| Formula | Case | Functional | Remark | Total in-plane IR intensity per cell (both components added) [km/mol] |
|---|---|---|---|---|
| α-cristobalite SiO2(101) with 4.9 single silanols per nm² | band of the bend of OH bonded to Hf and Si (one mode per cell) at the reacting site before the step O-HfCl3* + tBuOH → O-HfCl2(OtBu)* + HCl (earlier: HfCl4 binds at O-H and loses Cl as HCl), 1.6 nm² cell | PBEsol | not checked against measurements; rough, from few k-points | 89 |